Simulation summary

r2SCAN+rVV10 predicts that the interface between Bi(0001) and YF3(111) (β-YF3 structure) has a separation between the metal and substrate slabs of 2.38 Å.

r2SCAN+rVV10 gives Ru(0001) on LaPO4(001) (monazite structure) a separation between the metal and substrate slabs of 1.93 Å.

r2SCAN+rVV10 predicts that the interface between Be(0001) and Ti-terminated PbTiO3(100) (tetragonal perovskite structure) has a separation between the metal and substrate slabs of 2.16 Å.

r2SCAN+rVV10 gives In(101) on SiC(10−10) (4H structure) a separation between the metal and substrate slabs of 1.79 Å.

r2SCAN+rVV10 predicts that the interface between Ni(001) and LiAlO2(100) (γ-LiAlO2 structure) has a separation between the metal and substrate slabs of 1.87 Å.

r2SCAN+rVV10 predicts that Pt(001) on C(0001) (graphite structure) has a separation between the metal and substrate slabs of 3.32 Å.

r2SCAN+rVV10 predicts that the interface between Ir(001) and Y2Si2O7(110) (thortveitite structure) has a separation between the metal and substrate slabs of 2.06 Å.

r2SCAN+rVV10 predicts that the interface between Re(0001) and MgWO4(010) (wolframite structure) has a separation between the metal and substrate slabs of 2.17 Å.

r2SCAN+rVV10 predicts that the interface between TiN(001) and YF3(001) (β-YF3 structure) has a separation between the metal and substrate slabs of 2.03 Å.

r2SCAN+rVV10 gives the interface between CuAu(101) and Zr-terminated CaZrO3(010) (orthorhombic perovskite structure) a separation between the metal and substrate slabs of 2.10 Å.

r2SCAN+rVV10 predicts that the interface between Sc(0001) and MgAl2O4(001) (spinel structure) has a separation between the metal and substrate slabs of 2.07 Å.

r2SCAN+rVV10 gives the interface between Cr(110) and ZnTiO3(10−14) (ilmenite structure) a separation between the metal and substrate slabs of 1.31 Å.

r2SCAN+rVV10 gives Au(001) on LaScO3(100) (orthorhombic perovskite structure) a separation between the metal and substrate slabs of 2.07 Å.

r2SCAN+rVV10 gives the interface between NiAl(110) and ZnO(11−20) (wurtzite structure) a separation between the metal and substrate slabs of 1.99 Å.

r2SCAN+rVV10 gives the interface between Ni(111) and Al2SiO5(101) (andalusite structure) a separation between the metal and substrate slabs of 1.60 Å.

r2SCAN+rVV10 gives the interface between Pd(001) and Sr-terminated SrHfO3(101) (orthorhombic perovskite structure) a separation between the metal and substrate slabs of 2.34 Å.

r2SCAN+rVV10 gives the interface between La(001) and N-terminated Ta2N(11−21) (ε-Fe2N structure) a separation between the metal and substrate slabs of 1.50 Å.

r2SCAN+rVV10 predicts that the interface between Rh(111) and Si-terminated La2SiO5(010) (X1 oxyorthosilicate structure) has a separation between the metal and substrate slabs of 1.97 Å.

r2SCAN+rVV10 gives the interface between Ir(001) and BeAl2O4(100) (olivine structure) a separation between the metal and substrate slabs of 1.82 Å.

r2SCAN+rVV10 gives the interface between V(110) and PtSi(011) (MnP structure) a separation between the metal and substrate slabs of 1.73 Å.

r2SCAN+rVV10 predicts that the interface between Rh(001) and BaO-terminated BaTiO3(001) (cubic perovskite structure) (remark: the interface didn't stay intact) has a separation between the metal and substrate slabs of 2.31 Å.

r2SCAN+rVV10 gives the interface between Al(111) and Ta3N5(110) (pseudobrookite structure) a separation between the metal and substrate slabs of 2.06 Å.

r2SCAN+rVV10 predicts that the interface between Pt(001) and Ta3N5(011) (pseudobrookite structure) has a separation between the metal and substrate slabs of 1.10 Å.

r2SCAN+rVV10 gives the interface between Ir(111) and YVO4(100) (zircon structure) a separation between the metal and substrate slabs of 2.04 Å.

r2SCAN+rVV10 gives Al(111) on LiF(001) (rock salt structure) a separation between the metal and substrate slabs of 2.39 Å.

r2SCAN+rVV10 predicts that the interface between Ba(110) and CaF2(111) (fluorite structure) has a separation between the metal and substrate slabs of 2.70 Å.

r2SCAN+rVV10 predicts that the interface between Al3Sc(111) and BaO-terminated BaZrO3(001) (cubic perovskite structure) has a separation between the metal and substrate slabs of 2.55 Å.

r2SCAN+rVV10 gives the interface between Ta(110) and LiTaO3(10−10) (lithium niobate structure) a separation between the metal and substrate slabs of 1.29 Å.

r2SCAN+rVV10 gives Al(111) on PdSi(011) (MnP structure) a separation between the metal and substrate slabs of 1.89 Å.

r2SCAN+rVV10 gives Pt(111) on La2O3(0001) (A-type sesquioxide structure) a separation between the metal and substrate slabs of 2.08 Å.

r2SCAN+rVV10 predicts that Cd(0001) on ZrO2(210) (polar orthorhombic hafnia structure) has a separation between the metal and substrate slabs of 2.41 Å.

r2SCAN+rVV10 gives CuAu(101) on Li3PO4(010) (lithiophosphate structure) a separation between the metal and substrate slabs of 2.43 Å.